At the vdW-DF2 level, Y3WO7 [C222_1] shows a density of states within about 0.4 eV of the Fermi level of 0.268 states/eV per atom.

At the vdW-DF3-opt2 level, Au7In3 [P-3c1] shows a density of states within about 0.4 eV of the Fermi level of 0.259 states/eV per atom.